When tetragonal Ti$_5$AuIn$_4$ intermetallic (P4/mmm) is calculated with r²SCAN, the ρ × λ (worst axis) is 229 ×10⁻¹⁶ Ω m².